First-principles data

* α-cristobalite SiO2(101) with 4.9 single silanols per nm², band of the bend of OH bonded to Si (mixed with the Si-O stretch of OH bonded to Si; motion of the slab's own bonds; the higher in wavenumber of 2 such; one mode per cell) at the reacting site before the step Ga-O-H* + HfCl4 → Ga-O-HfCl3* + HCl (earlier: GaMe3 binds at O-H and loses Me as CH4, then H2O replaces the grafted group's Me with OH, releasing CH4 (twice)), 1.6 nm² cell: r2SCAN+rVV10 (remark: not checked against measurements) surface-normal component of the infrared intensity per cell 310 km/mol